DFT results

SrCdTi2N4 (P4mm) / MACE-MPA-0+D3(BJ) (machine-learned potential) (remark: without LO-TO splitting) / top zone-centre optical mode 733 cm⁻¹
C3H9ISn (No. 11), at 4.5 GPa / PET-OMAD-S+D3(BJ) (machine-learned potential) (remark: doubtful: the cells may differ in a second way, such as a distortion that only some of them made, so their differences needn't come from the stated change; without LO-TO splitting) / top zone-centre optical mode 3131 cm⁻¹
Sc4SiGeS2 (No. 10) / MACE-MPA-0 (machine-learned potential) (remark: without LO-TO splitting) / top zone-centre optical mode 335 cm⁻¹
S2As2O9 (P21/c), at 1 GPa / rVV10 (remark: without LO-TO splitting) / top zone-centre optical mode 1203 cm⁻¹